Calculated properties

With PBE, we obtain for Mg5CuO6 (C2/m) an average Cu-site bond length (6 nearest neighbors) of 2.158 angstrom.

With r2SCAN, we obtain for copper gallium telluride (CuGaTe2) (C2/m) an average Cu-site bond length (6 nearest neighbors) of 2.774 angstrom.

Calculations on Li3Cu2SbO6 (C2/m) with LDA yield an average Cu-site bond length (6 nearest neighbors) of 2.128 angstrom.